DFT results

r2SCAN+rVV10 run on C5Me5H adsorbed on bare Cu(111), adsorbed as the whole molecule, 1.14 per square nanometre finished: net Bader charge on the adsorbate = -0.03 e, work function change on adsorption = -1.10 eV